First-principles data

TASK predicts that a V_As–F complex near the Al₂O₃/cation-terminated In₀.₅Ga₀.₅As(001) interface (4.9 Å into the In₀.₅Ga₀.₅As from interface 1, its upper cation-terminated (001) face against Al₂O₃) (remark: one site in one model; a metastable level in HSE06; includes a wider rearrangement of the stack; the same calculation in HSE06 missed its lab check) has an E_t − E_v (+2/+1), In₀.₅Ga₀.₅As of 0.51 eV.